| Crystal | Symmetry | System | Functional | Remark | Result |
|---|---|---|---|---|---|
| monoclinic hafnium dioxide | #14 | Ta_Hf center, charge -1, spin 1, about C1 symmetry, nucleus: O with 3 Hf at 2.12 to 2.21 Å and 1 Ta at 2.24 Å, 2.24 Å from the atom with the most spin | r2SCAN on HSE06 geometries | in a test radical the isotropic part was over 25% off the all-electron value | isotropic ¹⁷O hyperfine coupling a -0.90 MHz; axial ¹⁷O hyperfine coupling b (A∥ = a + 2b) 0.99 MHz |
| a free-standing (011) film of 8 cation layers cut from polar orthorhombic (Pca21) ZrO2 | - | polar axis c, in-plane lattice relaxed, with areas as cut, bare, faces named by its polarization as cut | one-shot HSE06 on r2SCAN+rVV10 orbitals and geometries | not checked against measurements | energy of the crystal that it was cut from relative to the bulk monoclinic (P21/c) phase 62.4 meV per cation |
| Cu (copper) | #225 | isolated 2.27 nm thick (111) slab, 11 monolayers | RPBE on rescaled r2SCAN geometries | - | density of states at the Fermi level 0.321 states/(eV atom) |
| O⁻ + InI⁺ ion-pair channel of gas-phase InOI under electron impact | - | - | ωB97M-V//ωB97X-D3(BJ) | not checked against measurements | thermochemical threshold energy at 0 K 9.51 eV |
| bare Ru(0001) | - | reaction Hf(OtBu)4 → C16H35HfO4* + H* (by C-H scission; Hf(OtBu)4 = tetrakis(tert-butoxo)hafnium) at a full inhibitor layer of pyridine (bound by pyridine → pyridine*; 2.5 per nm²), less one molecule per cell,, 1.57 nm² cell | r2SCAN+rVV10 | - | reacting C-H distance at the transition state 1.55 Å; reacting H-Ru distance at the transition state 1.70 Å; reacting C-Ru distance at the transition state 2.29 Å |
| clean (110) surface of molybdenum | - | Cl atom (bonded to 3 Mo of the surface; one of 2 alike) of reacted Cl2 (split into 2 × Cl (on Mo)), at a coverage of 0.89/nm² | r2SCAN ΔSCF on r2SCAN+rVV10 geometries | not checked against measurements; other products may be lower | core-level Cl 2p3/2 binding-energy shift (relative to Cl bonded to Cl in gaseous Cl2, after adding the adsorbate-free surface's work function) -3.86 eV; initial-state part of the Cl 2p3/2 shift (relative to Cl bonded to Cl in gaseous Cl2, after adding the adsorbate-free surface's work function) -0.17 eV; final-state (screening) part of the Cl 2p3/2 shift (relative to Cl bonded to Cl in gaseous Cl2, after adding the adsorbate-free surface's work function) -3.69 eV |
| free-standing Hf0.5Zr0.5O2 slab (parent phase: monoclinic P21/c, orientation: (010), cation layers: 5) | - | interleaved Hf and Zr atomic planes, adsorbate-free | r2SCAN+rVV10 | not checked against measurements; it may have no barrier to the lower form; only metastable; the k-mesh can miss a band edge | ionisation energy (face with the higher vacuum level) 7.77 eV; ionisation energy (face with the lower vacuum level) 7.59 eV; electron affinity (face with the higher vacuum level) 4.06 eV; electron affinity (face with the lower vacuum level) 3.89 eV; calculated band gap (counting any surface states) 3.71 eV |
| a-SiO2 slab with 4.1 surface OH per nm² | - | reaction O-H* + Ru(cymene)(chd) → O-Ru(chd)(cymene·H)* (Ru(cymene)(chd) = (1,3-cyclohexadiene)(p-cymene)ruthenium) at a full inhibitor layer of acetic acid (bound by AcOH + OH* → C2H3O2* + H2O; 3.4 per nm²), less one molecule per cell,, lateral cell area 1.45 nm², under 10 Pa of gas | transition-state theory on HSE06-D3(BJ)//r2SCAN+rVV10 | not checked against measurements; an unconfirmed saddle; one patch of a glass that a learned potential made; the slab has a lower form; with estimated vibrations | log10 of the rate constant of the reaction from the adsorbed state in s⁻¹ (250 °C) -8.9 |
| WF5⁻ formation through loss of neutral NH2 in DEA to gaseous WF5(NH2) | - | - | r2SCAN-D4//ωB97X-D3(BJ) | not checked against measurements | thermochemical threshold energy at 0 K 1.41 eV |
| P adatom layer on the Al-terminated (001) face of the θ phase, CuAl2 | - | simulation cell of 1.46 nm² in the surface plane | RPBE//rev-vdW-DF2 | not checked against measurements; the surface itself rearranges; may be far too high, as forms that rebuild the surface were set aside | mean formation energy per adsorbate (10.9 per nm², against PH3(g) and H2(g)) -0.31 eV; mean formation energy per adsorbate (13.7 per nm², against PH3(g) and H2(g)) -0.09 eV |
| TiC | Fm-3m | cleavage on the (311) plane, cut between atomic planes 0.65 Å apart, with C outermost on one side and Ti on the other | PBEsol on rescaled r2SCAN geometries | not checked against measurements; may be of another magnetic state | rigid work of separation (both faces together, unrelaxed) 8.98 J/m²; peak traction (in rigid separation, estimated at r2SCAN's peak opening) 52.6 GPa |
| InGaZnO4 in a low-density amorphous state at 5.24 g/cm³ | - | O atom (neighbours Zn at 1.98 Å (which has 4 O), Zn at 2.04 Å (4 O), In at 2.16 Å (4 O), In at 2.17 Å (5 O); 3.47 Å from the defect) at an O vacancy holding one H (charge -1; as H on metal; the missing O was bonded to 1 In, 1 Ga and 1 Zn; nearest metals Ga at 1.7 Å, Zn at 1.9 Å, Zn at 2.9 Å, In at 3.2 Å and In at 3.6 Å) | LAK on r2SCAN geometries | such values missed their lab check; a learned potential made the glass; it may ionize in a larger cell; metals trap two of the electrons, and in HSE06 such forms are almost never as stable as charge +1 | quadrupole coupling C_Q of ¹⁷O 2.50 MHz; field-gradient asymmetry η 0.66 |